Calculated properties

With rev-vdW-DF2, we obtain for Ti(CH3NCH2)(N(CH3)2)2Cp adsorbed on N/Ti-terminated TiN(100) a shortest Ti–N bond length between adsorbate and surface of 2.08 angstrom, a nearest-neighbor distance from adsorbate Ti to surface Ti of 3.01 angstrom, a shortest C–Ti bond length between adsorbate and surface of 2.37 angstrom, a shortest N–Ti bond length between adsorbate and surface of 2.17 angstrom, a longest titanium-carbon bond length in the adsorbate of 2.38 angstrom and a longest titanium-nitrogen bond length in the adsorbate of 2.33 angstrom.
With r²SCAN, we obtain for the Σ21 (4-21)[11-2] symmetric tilt grain boundary in bcc W (remark: this method missed its lab check) a γGB of 2.844 J/m^2 and a grain boundary expansion (excess volume per unit area) of 0.33 angstrom.
Calculations on a Hf atom (bonded to 6 O at 1.97 to 2.30 Å; 2.1 Å from the defect's centre; 4.0 Å into the orthorhombic Hf0.5Zr0.5O2 from the interface) at an O vacancy (charge 0; 5.7 Å into the orthorhombic Hf0.5Zr0.5O2 from the interface) in a stack of (100)-oriented orthorhombic Hf0.5Zr0.5O2 on amorphous SiO2 with HSE06 ΔSCF (remark: atoms' shifts narrowly missed their lab check; one small model of the interface; the alloy is an ordered stand-in; the frozen core made Hf's shifts 21% too large in test molecules) yield a core-level Hf 4f binding-energy shift (relative to the mean line inside the orthorhombic Hf0.5Zr0.5O2 without the defect) of -0.79 eV.
Calculations on a SrTiO3–LaAlO3 perovskite superlattice with (111) orientation (sublayers of 1 and 1 cation planes, respectively, stress-free I-4 structure) with r2SCAN+rVV10 (remark: not checked against measurements; its symmetry isn't settled) yield a mean titanium–ligand distance of 1.949 angstrom, a shortest bond distance involving titanium of 1.949 angstrom, an effective coordination number (ECoN) of Ti of 6, a largest deviation of Ti from its ideal lattice site of 0.00 angstrom and a largest deviation of O from its ideal lattice site of 0.21 angstrom.
Calculations on Nb(CO)* → Nb* + CO* on the Si-terminated (10-12) surface of NbSi2 with RPBE//rev-vdW-DF2 (remark: this method puts whole depositions too far uphill; the surface itself rearranges) yield an energy of reaction with all species adsorbed separately of 0.24 eV.
With r²SCAN, we obtain for interstitial O in amorphous In-Ga oxide (In:Ga = 1:2) (at a site where it rests at charge 0 as a peroxide ion, with O bonded to Ga at 1.88 Å, Ga at 2.12 Å, and O bonded to Ga at 2.00 Å, Ga at 2.01 Å) (remark: a learned potential made the glass; not checked against measurements, and a related check on crystals missed; a single hole may be bound too weakly; one site in one model; includes a lasting rearrangement of the glass) an Ec − ε(0/−) of 1.52 eV, an Ec − ε(−/2−) of 1.16 eV, an ε(0/−) − Ev of 0.46 eV and an ε(−/2−) − Ev of 0.82 eV.
With r2SCAN+rVV10//PBE0-D3(BJ), we obtain for the gas-phase reaction cyclo[C(CH3)(SiI3)CHCHCHCH] → cyclo[C(CH2)CHCHCHCH] + SiHI3 (remark: the same calculation in ωB97M-V missed its lab check on main-group barriers) an enthalpy barrier at 298 K for one step of 294.8 kJ mol⁻¹.
With rev-vdW-DF2, we obtain for SiCl4/CoSi2(110) with mixed Co/Si termination (remark: this method missed its lab check) an adsorption energy ΔE_ads (exothermic negative) of -0.42 eV and an E_form (ref. HCl(g), SiH4(g), H2(g)) of -3.58 eV.
With PBE0-D3(BJ)/SMD//B3LYP-D4, we obtain for the aqueous oxidation of the Ge-H bond of Ge(SiH3)2(OH)-H (a cluster model of SiGe) by H2O2 (3 further explicit waters, etchant at 1 mol/L, one-step oxidation) (remark: this method missed its lab check; B3LYP-D4 and ωB97M-V disagree, so the saddle may be misplaced; ωB97M-V's barriers for Ge and SiGe are far above those from measured etch rates) an overall free-energy barrier ΔG‡ (25 °C, largest climb from the reactants or any earlier minimum) of 119.6 kJ mol⁻¹ and a common logarithm of the transition-state theory (TST) rate per bond per second in 1 molar etchant at 25 °C of -8.2.
With ωB97M-V/SMD//B3LYP-D4, we obtain for the aqueous-phase hydrolysis of the Ge-O linkage by water in the Ge(OH)3-OGe(OH)3 cluster representing GeO2 (pure water, 3 explicit water molecules added, via the associative pathway) (remark: this method missed its lab check; in ωB97M-V/SMD it lies below a neighboring minimum, so is no barrier from that side) a G_rel of the 1st TS (forming Ge–O bond, 25 °C, zero at separated reactants) of 27.0 kJ mol⁻¹, a ΔG(separated reactants → TS2) at 25 °C (H transfer) of 41.0 kJ mol⁻¹ and a TS3 free energy referenced to the free reactants (H transfer, 25 °C) of 41.4 kJ mol⁻¹.
Calculations on an O atom (bonded to 2 Si at 1.61 to 1.62 Å with an angle of 153°; 2.5 Å from the defect's centre; 4.9 Å into the amorphous SiO2 from the interface) at an O vacancy (charge 0; 5.5 Å into the amorphous SiO2 from the interface) in a stack of SiO2 on Si0.75Ge0.25(110) strained to Si with r2SCAN ΔSCF on HSE06 geometries (remark: atoms' shifts narrowly missed their lab check; one small model of the interface) yield an O 1s chemical shift from the average binding energy in the bulk-like region of the amorphous SiO2 in the absence of the defect of -0.10 eV.
Calculations on the gas-phase dissociative electron attachment e⁻ + YFCl2 → YFCl + Cl⁻ with PBE0-D3(BJ)//ωB97X-D3(BJ) (remark: not checked against measurements) yield a 0 K thermochemical threshold energy of 1.70 eV.
With PBEsol on HSE06 geometries, we obtain for interstitial H (charge +1; 1.5 Å into the amorphous Si3N4 from the interface at the metal face (0001) of Al0.25Ga0.75N; nearest its centre are H at 0.0 Å, N at 1.0 Å and Si at 2.3 Å) in a stack of Si3N4 on the polar faces of Al0.25Ga0.75N (remark: atoms' shifts narrowly missed their lab check; one small model of the interface) an initial-state Si 2p XPS shift produced by the defect at a single atomic site 3.2 Å from its center of 0.45 eV and a defect-induced initial-state Ga 2p binding-energy shift averaged over 2 atoms 3.3 Å from the defect center of 0.34 eV.
Calculations on dissociative electron ionisation of an isolated SbOBr2 molecule into SbOBr⁺, atomic bromine and 2 outgoing electrons with CCSD(T)//ωB97X-D3(BJ) (remark: not checked against measurements) yield a 0 K thermochemical threshold energy of 10.91 eV.
With r²SCAN, we obtain for Mo interstitial at the interstitial-type Frank partial dislocation in Si (elemental silicon) [No. 227] (Burgers vector 1/3⟨111⟩, line along ⟨110⟩, fault plane (111), core structure: 5/7 ring, with every atom fourfold, one defect per 15.4 Å of line) a nearest-neighbor distance of Mo at the dislocation core, charge state 0 of 2.3 angstrom, a Löwdin atomic charge of Mo at the dislocation core (defect charge state 0) of 0.17 e, a distance r from the core center, most stable site, charge state 0 of 0.9 angstrom and an excess Voronoi volume, in the undecorated dislocation core, of the lowest-energy site for defect charge 0 of 1.5 %.
With r2SCAN+rVV10, we obtain for the reaction La-O + HF → La-F + H-O of one molecule with one La-O bond in amorphous La2O3 (at one 2.46 Å bond picked as typical, with the attacked La bonded to 7 O, and the leaving O to 4 La at angles of 104°, 106° and 135° to the bond, in the product) (remark: a learned potential made the glass; other bonds change too; the molecule falls apart with no barrier) a net charge on the attacked La by Bader partitioning of 2.06 e, an atoms-in-molecules (AIM) net charge of the leaving oxygen of -1.38 e, a net Bader charge on the reacting molecule's F of -0.83 e and a Bader charge of the transferred hydrogen of 0.61 e.
With HSE06, we obtain for an O vacancy in amorphous InGaZnO4 of low density (5.53 g/cm³) (mean over 4 sites with 1 In + 1 Ga + 1 Zn around the O site) (remark: a learned potential made the glass; probably too shallow; leaves out levels buried in the valence band; some of its traps are shallow in r2SCAN, and may ionise in a larger cell) a filled KS defect level vs. CBM, q = 0 of -1.31 eV.
Calculations on a C atom (in C6H15HfN2; bonded to 3 H and N; one of 2 alike) of the adsorbed product of the step O-Hf(NEtMe)3* → O-Hf(NEtMe)(NMeCHMe)* + HNEtMe (earlier: Hf(NEtMe)4 binds at O-H and loses NEtMe as HNEtMe) on α-cristobalite SiO2(101) surface with 4.9 single silanol groups per nm² (at a coverage of 0.61/nm²) with HSE06 ΔSCF on r2SCAN+rVV10 geometries (remark: not checked against measurements; the product may have lower forms) yield a C 1s binding energy shift vs. C bound to 3 H and N in gaseous TEMAH of -0.24 eV.
Calculations on the acid dissociation [Ta(C3H2O4)(OH)3(H2O)] ⇌ [TaO(C3H2O4)(OH)2(H2O)]⁻ + H⁺ in water (ligand, in any protonation state: malonate) with r2SCAN-D4/SMD//B3LYP-D4 with 12 explicit outer waters (remark: the same calculation in ωB97M-V/SMD missed its lab check; the method's mean absolute error on like measurements is 2.6 log units) yield an acid dissociation exponent at 25 °C of 1.9.
With r2SCAN+rVV10 on rescaled rev-vdW-DF2 geometries, we obtain for a layer of atomic O on the Al-terminated θ-CuAl2(001) surface (oxygen coverage 9.6 nm⁻²) (remark: the same calculation in rev-vdW-DF2 missed its lab check on pure metals; the layer reconstructs the surface, and other reconstructions may be lower) a mean adsorption energy per O atom (O taken from gaseous H2O minus H2, negative if exothermic) of -2.28 eV.
Calculations on Mn replacing Hf (MnHf) in HfZrO4 (hafnium zirconate) [No. 7] (M_tot = 3 μ_B at q = 0, M_tot = 4 μ_B at q = -1) with HSE06 + one-dimensional multiphonon theory (remark: the host also self-traps holes; near or past the s-wave limit, so it only shows fast capture; such values missed their lab check badly, and real capture can be far faster) yield a direct MPE hole capture cross section at 300 K (initial charge -1) of 2.1e-14 cm², a direct MPE hole capture cross section at 150 K (initial charge -1) of 2.7e-14 cm², a direct MPE hole capture cross section at 450 K (initial charge -1) of 2e-14 cm², a nonradiative hole capture coefficient at 300 K, direct multiphonon emission, for a centre initially in charge state -1 of 1.5e-07 cm³/s and an activation energy of the hole capture cross section near 300 K for charge state -1 of 0.00 eV.
With r2SCAN+rVV10, we obtain for the reaction B-N + H2 → B-H + H-N of one molecule with one B-N bond in sp²-hybridized amorphous BN (at one 1.51 Å bond picked for a low transition state and for a low product, with the attacked B bonded to 3 N, and the leaving N to 3 B at angles of 105° and 135° to the bond, at the transition state) (remark: the glass is a bond-switching model; the highest of 3 saddles) a net charge on the attacked B by Bader partitioning of 2.18 e, an atoms-in-molecules (AIM) net charge of the leaving nitrogen of -2.12 e, a q_Bader(attacking H of the molecule) of -0.12 e and a Bader charge of the transferred hydrogen of 0.12 e.
With ωB97M-V//r2SCAN+rVV10, we obtain for the reaction AlBr* + 2 F* → Al vacancy + AlF2Br(g) at a top Al atom (originally bonded to 5 F) on α-AlF3(01-12) at its fivefold site (1.92 nm² cell) (remark: not checked against measurements; a state may be metastable) a desorption energy (E_des) of the etch product of 4.68 eV.
With scalar-relativistic ωB97M-V, we obtain for an isolated pair of neutral F and Cr atoms (lowest electronic state found, relative to the separate atoms) (remark: not checked against measurements) an interatomic potential at 1.5 Å of -3.396 eV.
Calculations on Y-substituted GaN in the layered hexagonal phase, kept flat, with Y at 16.7% cation-site occupancy (0% biaxial strain relative to the wurtzite phase's (0001) plane, one Ga40Y8N48 SQS cell) with PBEsol (remark: not checked against measurements) yield an energy difference from the wurtzite film, E − E_film(wurtzite) of 420.2 meV per formula unit.
With HSE06, we obtain for a Ru interstitial (Ru_i) in trigonal yttrium oxide fluoride a distance between Ru and its nearest neighbor O in the -2 charge state of 2.14 angstrom.
With B2GP-PLYP-D3(BJ)//ωB97X-D3(BJ), we obtain for the electron-impact fragmentation of SnF2(NH2) gas into the anion SnF2⁻ and the cation NH2⁺ (remark: not checked against measurements) a 0 K thermochemical threshold energy of 11.00 eV.
With rev-vdW-DF2, we obtain for decomposition of adsorbed CC(C)NH2 to adsorbed CCNH2 and adsorbed atomic carbon on the Co(0001) surface (remark: not checked against measurements) an energy of reaction with all species adsorbed separately of 0.34 eV.
Calculations on H2 on the Ni/Si-terminated NiSi(010) surface (b < a < c setting) with r2SCAN+rVV10//rev-vdW-DF2 (remark: the same calculation in rev-vdW-DF2 missed its lab check on binding energies) yield a Gibbs adsorption energy within the harmonic approximation at 200 °C and 10 Pa of 0.79 eV, a Gibbs adsorption energy within the harmonic approximation at 300 °C and 10 Pa of 0.98 eV and a Gibbs adsorption energy within the harmonic approximation at 400 °C and 10 Pa of 1.18 eV.
With ωB97M-V//ωB97X-D3(BJ), we obtain for the loss of O⁻ from Ge(O)H on gas-phase electron attachment to leave neutral GeH (remark: not checked against measurements) a 0 K thermochemical threshold energy of 2.95 eV.
Calculations on Nb replacing Si (NbSi) in alpha-trisilicon tetranitride (Wyckoff position 6c, coordinated by 4 N at an average distance of 1.74 Å, most favourable growth conditions, Δμ_Nb = -1.63 eV and Δμ_Si = -1.6 eV relative to the elemental phases) with r2SCAN with HSE06 band edges (remark: an unsure finite-size correction; not checked against measurements) yield a defect formation energy at the valence band maximum (q = -3) of 18.06 eV, a defect formation energy at the valence band maximum (q = -4) of 24.32 eV and a defect formation energy at the valence band maximum (q = -5) of 31.09 eV.
Calculations on the gas-phase reaction Y(iPr)Cl2 → YCl2 + iPr with r2SCAN-D4//PBE0-D3(BJ) (remark: not checked against measurements) yield a ΔH_diss(298 K) of the bond of 238.8 kJ mol⁻¹.